[r²SCAN+rVV10] L12 Fe3Al, spin polarization neglected (remark: doubtful: it includes the strain energy of another functional's geometry): energy relative to the ferromagnetically initialized state = 970.2 meV per Fe atom
[MACE-MPA-0 (machine-learned potential)] NbSi3C2Ge2 (P3m1, #156): lowest optical phonon frequency at Γ (imaginary shown as negative) = 42.05 cm-1
[DFT-r2SCAN] TiIr2NbO8 (Cmmm, #65), at 12 gigapascals: V/N = 10.6 Å³ per atom
[MS2] AlScO3 (P3m1, #156): me* = 0.44 m_0
[DFT-PBEsol] Fe (Fm-3m, #225) (remark: doubtful): compression modulus = 317 GPa [experiment: Fe (Im-3m): bulk modulus 160 GPa (approximate)]
[PET-MAD-S 1.6 (machine-learned potential)] Nb4AsP3 (Cm), +1.6% biaxial strain in the (100) plane: total energy per atom referenced to zero strain = 8.039 meV per atom, mean in-plane normal stress in the tension-positive convention = 4.818 GPa
[PET-OMat-S (machine-learned potential)] Pt2GeSi (Pmc2_1, #26), biaxial ε∥ = -2%, (001) plane: total energy per atom referenced to zero strain = 6.825 meV per atom, mean in-plane normal stress in the tension-positive convention = -3.563 GPa
[GW (G₀W₀@LDA)] ZrSnS4 (P-3m1, #164): theoretical E_gap = 1.63 eV